Ag$_{3}$Zn$_{3}$Ga$_{2}$ in C2/m, #12; DFT-r2SCAN; E$_{f}$: 0.05 eV per atom
Ba$_{3}$Rh$_{2}$O$_{7}$ in I4/mmm, #139; DFT-r2SCAN; R(450 nm): 15 %; R(550 nm): 25 %; R(633 nm): 27 %; R(650 nm): 27 %
ZrPd$_{8}$Sn$_{2}$ in C2/m, #12; DFT-r2SCAN; Zr 4d partial density of states at the Fermi level per eV per Zr atom: 0.71; Pd 4d partial density of states at the Fermi level per eV per Pd atom: 0.23; Sn 5s partial density of states at the Fermi level per eV per Sn atom: 0.11; Sn 5p partial density of states at the Fermi level per eV per Sn atom: 0.46
Mg$_{2}$Ir$_{5}$GaB$_{2}$ in P4/mbm, #127; DFT-r2SCAN; Ir 5d partial density of states at the Fermi level per eV per Ir atom: 0.26; Ga 4s partial density of states at the Fermi level per eV per Ga atom: 0.012; Ga 4p partial density of states at the Fermi level per eV per Ga atom: 0.16; B 2p partial density of states at the Fermi level per eV per B atom: 0.13
Ca$_{2}$MgPt$_{7}$P$_{3}$ in I-4m2, #119; DFT-r2SCAN; imaginary part of the dielectric constant due to interband transitions at 0.5 eV: 30; imaginary part of the dielectric constant due to interband transitions at 0.75 eV: 24; imaginary part of the dielectric constant due to interband transitions at 1 eV: 40; imaginary part of the dielectric constant due to interband transitions at 1.25 eV: 50; imaginary part of the dielectric constant due to interband transitions at 1.5 eV: 40; imaginary part of the dielectric constant due to interband transitions at 2 eV: 20
Bi$_{2}$S$_{3}$ (bismuth(III) sulfide) in R-3c, #167; r²SCAN+rVV10; computed band gap: 1.19 eV [experiment: Bi2S3 (orthorhombic, Pnma): band gap 1.25 eV]
Ag4ZnAl7 in P-3m1; DFT-r2SCAN; reflection dip wavelength λ$_{dip}$: 450 nm; reflectivity at the dip wavelength: 73 %
IrZn in C2/m, #12; DFT-r2SCAN; elastic constant C$_{44}$: 92.0 GPa; elastic constant C$_{55}$: 88.9 GPa; elastic constant C$_{66}$: 61.4 GPa; elastic constant C$_{15}$: 5.8 GPa; elastic constant C$_{25}$: -20.2 GPa; elastic constant C$_{35}$: -2.9 GPa
Y5Ag4Ga in P4/mmm; DFT-r2SCAN; imaginary part of the dielectric constant due to interband transitions at 3 eV: 7.7; imaginary part of the dielectric constant due to interband transitions at 5 eV: 4.9
Bi2OS2 in Ibam; r²SCAN+rVV10; 6s-projected electron count per Bi site in the occupied bands: 1.9; bismuth 6s band centre (filled states only, valence band top at zero): -9.43 eV; 6p-projected electron count per Bi site in the occupied bands: 1.7; bismuth 6p band centre (filled states only, valence band top at zero): -3.49 eV; 2p-projected electron count per O site in the occupied bands: 4.9; oxygen 2p band centre (filled states only, valence band top at zero): -3.25 eV
AcGe$_2$LiPd$_2$ in P-3m1; DFT-r2SCAN; ω$_{p}$: 4.84 eV; root mean square (RMS) electron velocity on the Fermi surface: 6.68 ×10⁵ m/s; resistivity–mean free path product (ρλ): 14.4 ×10⁻¹⁶ Ω m²; minimum plasma frequency: 4.27 eV; largest principal value of ω$_{p}$: 5.11 eV; ρλ product along the best axis: 12.7 ×10⁻¹⁶ Ω m²
KVBr$_{4}$ in P-1, #2; r²SCAN+U+rVV10; m(V): 1.88 Bohr magnetons
VF$_{4}$ (vanadium tetrafluoride) in I4/mmm, #139; r²SCAN+U+rVV10; maximum integrated spin magnetization within an atomic sphere: 0.76 Bohr magnetons
HfZr$_{3}$Bi$_{2}$As$_{2}$ in P3m1, #156; DFT-r2SCAN; density of states at the Fermi level with spin-orbit coupling: 0.26 per eV per atom
RaPb2P2 in R-3m; r²SCAN+SOC; spin-splitting energy ΔE (VB): 0.00 meV; linear-in-k valence-band spin-splitting parameter: 0.00 eV Å; SOC-induced conduction-band spin splitting: 0.00 meV; k-linear conduction-band spin-splitting coefficient: 0.00 eV Å
K2NpSbSe4 in P2/m; r²SCAN+rVV10; ⟨q$_{Bader}$⟩(K): 0.79 e; ⟨q$_{Bader}$⟩(Np): 1.79 e; ⟨q$_{Bader}$⟩(Sb): 1.08 e; ⟨q$_{Bader}$⟩(Se): -1.11 e
PrMgGa in P-62m, #189; DFT-r2SCAN; mean Bader atomic volume of praseodymium: 24.5 Å³; mean Bader atomic volume of magnesium: 9.3 Å³; mean Bader atomic volume of gallium: 40.3 Å³
Rh$_{4}$PdPt$_{2}$ in R-3m, #166; DFT-r2SCAN; 4d-projected electron count per Rh site in the occupied bands: 8.2; Rh 4d-band center vs. E$_{F}$ (occupied states): -2.87 eV; 4d-projected electron count per Pd site in the occupied bands: 9.2; Pd 4d-band center vs. E$_{F}$ (occupied states): -3.10 eV; 5d-projected electron count per Pt site in the occupied bands: 8.9; Pt 5d-band center vs. E$_{F}$ (occupied states): -3.87 eV
ScFe$_{2}$Ge$_{2}$ in I4/mmm, #139; DFT-r2SCAN; mean Bader atomic volume of scandium: 11.5 Å³; mean Bader atomic volume of iron: 13.1 Å³; mean Bader atomic volume of germanium: 19.9 Å³
La$_{2}$NiZn$_{7}$ in P-4m2, #115; DFT-r2SCAN; 3d-projected electron count per Zn site in the occupied bands: 10; Zn 3d-band center vs. E$_{F}$ (occupied states): -7.33 eV
BiRhTe in P2$_{1}$3, #198; r²SCAN shifted to the HSE06 gap+SOC; long-wavelength index of refraction: 5.65; high-frequency relative permittivity: 31.9; 589 nm refractive index: 4.23; threshold energy for direct absorption of 1 per micrometer: 0.55 eV; computed onset energy in excess of the band gap E$_{g}$: 0.26 eV; threshold energy for direct absorption of 10 per micrometer: 0.87 eV
SrSiF in R-3m, #166; DFT-HSE06; computed smallest valence-to-conduction band separation at the same k-point: 2.00 eV; bandgap calculated with spin–orbit coupling (SOC): 1.51 eV
BaGd$_{2}$Cl$_{8}$ in C2/m, #12; r²SCAN+rVV10; mean Bader atomic volume of barium: 26.4 Å³; mean Bader atomic volume of gadolinium: 15.8 Å³; mean Bader atomic volume of chlorine: 26.8 Å³
RhPt2Ge4 in C2/m; DFT-r2SCAN; ω$_{p}$: 3.61 eV; root mean square (RMS) electron velocity on the Fermi surface: 6.21 ×10⁵ m/s; resistivity–mean free path product (ρλ): 24.6 ×10⁻¹⁶ Ω m²; minimum plasma frequency: 2.40 eV; largest principal value of ω$_{p}$: 4.62 eV; ρλ product along the best axis: 15.6 ×10⁻¹⁶ Ω m²
Mo2Co3Rh3 in Pm; DFT-r2SCAN; computed band gap: 0.00 eV
Hf2AsSe2 in R-3m; r²SCAN+rVV10; absorption cross section per unit volume of a small sphere in water from 400 to 700 nm: 13 μm²/μm³; absorption cross section per unit volume of a small sphere in water from 700 to 1350 nm: 7.8 μm²/μm³
La2CdRhO6 in P21/c; DFT-r2SCAN; 300 K effective density of valence-band states N$_{V}$: 6.4e+19 cm⁻³; valence-band separation E$_{v1}$ − E$_{v2}$ within the VBM spin channel: 0.09 eV; energy separation between the spin-up and spin-down valence-band maxima: 0.24 eV
Cu2TeS in P-4m2; DFT-r2SCAN; E$_{f}$: -0.19 eV per atom
FeAm$_{4}$OS$_{6}$ in P6$_{3}$mc, #186; DFT-r2SCAN; density of states at the Fermi level with spin-orbit coupling: 1.10 per eV per atom
Zr$_{3}$NiIr$_{2}$Zn$_{2}$In in Amm2, #38; DFT-r2SCAN; ⟨q$_{Bader}$⟩(Zr): 1.65 e; ⟨q$_{Bader}$⟩(Ni): -0.82 e; ⟨q$_{Bader}$⟩(Ir): -1.92 e; ⟨q$_{Bader}$⟩(Zn): -0.13 e; ⟨q$_{Bader}$⟩(In): -0.04 e
K2IrCl4F2 in C2/m; DFT-r2SCAN; 300 K effective density of valence-band states N$_{V}$: 8.8e+19 cm⁻³; valence-band separation E$_{v1}$ − E$_{v2}$ within the VBM spin channel: 0.42 eV; energy separation between the spin-up and spin-down valence-band maxima: 0.27 eV
YGaSi in I4$_{1}$md, #109; DFT-r2SCAN; 3p-projected electron count per Si site in the occupied bands: 2.9; Si 3p-band center vs. E$_{F}$ (occupied states): -4.03 eV